Calculations on a substitutional germanium impurity at the aluminum site (GeAl) in ScPtGaAl (No. 36) (substituted fraction x = 1/8) with HSE06 (remark: doubtful: it includes the strain energy of another functional's geometry) yield a substitutional energy of 0.29 eV.
With r2SCAN, we obtain for Zn substituting for Al in ZrIn2Al (I4/mmm) (1 in 9) a substitutional energy of 0.35 eV.